Calculated properties

At the rev-vdW-DF2 level, CoSi2(110) slab with Co/Si termination carrying adsorbed Co(CH3C(O)CC(CH3)O) shows a longest Co-C bond length within the adsorbate of 2.30 Å.